Simulation summary

When In2TeS in #31 is calculated with AM05 (remark: doubtful: it includes the strain energy of another functional's geometry), the ΔH_mix relative to InS (Pnnm) and InTe (Pnnm) is 31.93 meV/atom.